DFT results

Formula & Space group & Functional & Remark & E$_{mix}$ (ref. Sn$_2$Si$_4$CGe$_5$ and Pb$_2$Si$_4$CGe$_5$, both R3) [meV atom⁻¹] \\
\hline
CGe$_5$PbSi$_4$Sn & R3, rhombohedral & HSE06 hybrid DFT & doubtful: it includes the strain energy of another functional's geometry & 8.641 \\